Task: estimate the DFT (PBEsol) result for NaBiTe2 (space group R-3m).
Answer: softest optical mode frequency at q = 0 (negative if unstable) 72.95 1/cm

Q: What does DFT (PBEsol) give for Ba3BeN2O (space group No. 123)?
A: The bulk modulus K is 70 GPa.